Within DFT-HSE06, Mg2CdTeSe2 (space group P21) (remark: doubtful: it includes the strain energy of another functional's geometry) is found to have a formation energy referenced to the Cmc21 phases of Mg2CdTe3 and Mg2CdSe3 of 12.21 meV per atom.